DFT results

Task: estimate the r2SCAN on HSE06 geometries result for a complex of N at the O position and Si at the Al position (NO–SiAl) in corundum (Al₂O₃) (charge -1, spin 1/2, about C1 symmetry, nucleus: O with 1 Si at 1.76 Å and 3 Al at 1.88 to 2.07 Å, 1.76 Å from the atom with the most spin, mean of 2 alike) (remark: this charge is never the stable one; the sign means little, as η is near 1).
Answer: ¹⁷O quadrupolar coupling constant CQ 2.57 MHz

Task: estimate the r2SCAN on HSE06 geometries result for La on Hf's site next to Y on Hf's site in HfZrO4 [Pc] (polar orthorhombic phase, Hf and Zr in alternate (001) planes, charge -1, spin 1/2, about C1 symmetry, nucleus: O with 1 O at 2.13 Å, 1 Hf at 2.19 Å, 2 Zr at 2.19 to 2.28 Å and 1 Y at 2.38 Å, 2.13 Å from the atom with the most spin) (remark: this charge is never the stable one).
Answer: ¹⁷O quadrupolar coupling constant CQ -5.82 MHz and site spin magnetisation (Voronoi-cell integration) 0.366 electrons

Q: What does r2SCAN on HSE06 geometries give for Pd at the Ti position (PdTi) in antiferrodistortive TiSrO₃ (charge -1, spin 1/2, about C1 symmetry, nucleus: O with 1 Ti at 1.94 Å, 1 Pd at 1.99 Å and 4 Sr at 2.62 to 2.89 Å, 1.99 Å from the atom with the most spin) (remark: some of the distortion may be the host's own)?
A: The ¹⁷O quadrupolar coupling constant CQ is -6.01 MHz and the site spin magnetisation (Voronoi-cell integration) is 0.009 electrons.

Q: What does HSE06 hybrid DFT give for a complex of Cl at the O position and N at the O position (ClO–NO) in baddeleyite (ZrO₂) (charge -1, spin 1/2, on the O site with 4 Zr at a mean 2.21 Å and the O site with 3 Zr at a mean 2.09 Å, about C1 symmetry, nucleus: O with 4 Zr at 2.15 to 2.28 Å, 3.75 Å from the atom with the most spin) (remark: the sign means little, as η is near 1)?
A: The ¹⁷O quadrupolar coupling constant CQ is -0.48 MHz and the nuclear quadrupole coupling asymmetry η is 0.90.

Task: estimate the r2SCAN on HSE06 geometries result for a complex of Be at the Ga position and Ti at the Ga position (BeGa–TiGa) in beta-Ga₂O₃ [C2/m] (charge +1, spin 1/2, on the Ga site with 4 O at a mean 1.84 Å and the Ga site with 6 O at a mean 2.00 Å, about Cs symmetry, nucleus: O with 1 Be at 1.59 Å and 2 Ga at 1.83 to 1.94 Å, 2.68 Å from the atom with the most spin, mean of 2 alike).
Answer: ¹⁷O quadrupolar coupling constant CQ 4.98 MHz and site spin magnetisation (Voronoi-cell integration) 0.046 electrons

Task: estimate the r2SCAN on HSE06 geometries result for a complex of Ti at the Hf position and a native O interstitial (Ti_Hf–Oᵢ) in HfO₂ [Pca2₁] (charge +1, spin 1/2, about C1 symmetry, nucleus: O with 1 O at 1.31 Å, 1 Ti at 2.16 Å and 1 Hf at 2.22 Å, part of the defect and with the most spin) (remark: this charge is never the stable one; the electron may be partly the host's own; the sign means little, as η is near 1).
Answer: ¹⁷O quadrupolar coupling constant CQ -12.9 MHz

Q: What does r2SCAN on HSE06 geometries give for Si on Hf's site next to a vacancy of O in HfSiO4 [I41/amd] (charge -1, spin 1/2, about C1 symmetry, nucleus: O with 1 Si at 1.61 Å and 1 Hf at 2.16 Å, 2.38 Å from the atom with the most spin)?
A: The ¹⁷O quadrupolar coupling constant CQ is 2.69 MHz and the site spin magnetisation (Voronoi-cell integration) is 0.065 electrons.

Q: What does DD-PBE0 on HSE06 geometries give for a complex of Ge at the Y position and Hf at the Y position (GeY–HfY) in cubic Y₂O₃ [Ia3̄] (charge -1, spin 1/2, on the Y site with 6 O at a mean 2.28 Å and the Y site with 6 O at a mean 2.28 Å, about C1 symmetry, nucleus: O with 3 Y at 2.14 to 2.21 Å, 3.39 Å from the atom with the most spin) (remark: the sign means little, as η is near 1)?
A: The ¹⁷O quadrupolar coupling constant CQ is 1.27 MHz.

Task: estimate the HSE06 hybrid DFT result for Sn on Si's site next to interstitial Cu in α-quartz SiO2 [P3221] (charge +2, spin 1/2, about C1 symmetry, nucleus: O with 2 Si at 1.65 to 1.67 Å and 1 Cu at 2.22 Å, 2.22 Å from the atom with the most spin) (remark: the sign means little, as η is near 1).
Answer: ¹⁷O quadrupolar coupling constant CQ -4.60 MHz and nuclear quadrupole coupling asymmetry η 0.95

Task: estimate the r2SCAN on HSE06 geometries result for Sn on In's site next to Zn on In's site in bixbyite In2O3 [Ia-3] (charge +1, spin 1/2, on the In site with 6 O at a mean 2.19 Å and the In site with 6 O at a mean 2.19 Å, about C1 symmetry, nucleus: O with 3 In at 2.17 to 2.27 Å, with the most spin) (remark: a lower, rearranged state exists).
Answer: ¹⁷O quadrupolar coupling constant CQ -10.5 MHz and site spin magnetisation (Voronoi-cell integration) 0.698 electrons

Task: estimate the r2SCAN on HSE06 geometries result for a complex of F at the O position and a missing Ge atom (FO–VGe) in α-quartz GeO₂ [P3₁21] (charge 0, spin 1/2, about C1 symmetry, nucleus: O with 1 Ge at 1.77 Å, with the most spin).
Answer: ¹⁷O quadrupolar coupling constant CQ -14.3 MHz and site spin magnetisation (Voronoi-cell integration) 0.931 electrons

Q: What does r2SCAN on HSE06 geometries give for Ca at the Sn position (CaSn) in rutile SnO₂ [P4₂/mnm] (charge +1, spin 3/2, about Cs symmetry, nucleus: O with 2 Sn at 2.13 to 2.14 Å and 1 Ca at 2.32 Å, with the most spin, mean of 3 alike) (remark: the ground state is unsure)?
A: The ¹⁷O quadrupolar coupling constant CQ is -11.0 MHz and the site spin magnetisation (Voronoi-cell integration) is 0.741 electrons.

Task: estimate the r2SCAN on HSE06 geometries result for W at the Ga position (WGa) in ZnGaInO₄ [P2/m] (Ga and Zn ordered in rows, charge +1, spin 1, about Cs symmetry, nucleus: O with 1 Ga at 1.92 Å, 1 W at 1.93 Å and 1 Zn at 2.04 Å, 1.93 Å from the atom with the most spin, mean of 2 alike).
Answer: ¹⁷O quadrupolar coupling constant CQ 5.31 MHz and site spin magnetisation (Voronoi-cell integration) 0.089 electrons

Q: What does PBEsol on HSE06 geometries give for a complex of N at the O position and a missing Mg atom (NO–VMg) in MgO (charge -1, spin 1, about C2v symmetry, nucleus: O with 6 Mg at 2.09 to 2.11 Å, 3.01 Å from the atom with the most spin, mean of 2 alike) (remark: the sign means little, as η is near 1)?
A: The ¹⁷O quadrupolar coupling constant CQ is -0.35 MHz.

Task: estimate the r2SCAN on HSE06 geometries result for a complex of Ag at the Zn position and Al at the Zn position (AgZn–AlZn) in ZnO (charge +1, spin 1/2, about C1 symmetry, nucleus: O with 3 Zn at 1.97 to 1.99 Å and 1 Ag at 2.12 Å, 2.12 Å from the atom with the most spin).
Answer: ¹⁷O quadrupolar coupling constant CQ -3.65 MHz and site spin magnetisation (Voronoi-cell integration) 0.228 electrons